{"compound": "otherwise H-covered Si(001)-2×1", "system": "band of the Si-Cl stretch of Cl bonded to Si (mixed with the motion of the slab's own bonds; 2 modes per cell) at the reacting site after the step SiH2Cl2(g) → SiH2Cl* + Cl* (at the two atoms of one dimer (bare Si and bare Si)), 2.4 nm² cell", "method": "DFT (PBEsol)", "remark": "not checked against measurements; the product may have lower forms; rough, from few k-points", "infrared intensity (per cell, summed over both in-plane directions) [km/mol]": 63}
{"compound": "OH-terminated α-cristobalite SiO2(101) with 4.9 single Si-OH groups per nm²", "system": "band of the O-H stretch of OH bonded to Si (2 modes per cell) at the reacting site before the step O-H* + Mo(NtBu)2(NMe2)2 → O-Mo(NtBu)2(NMe2)* + HNMe2, 1.6 nm² cell", "method": "r2SCAN+rVV10", "remark": "not checked against measurements", "infrared intensity (per cell, field normal to the surface) [km/mol]": 7.8}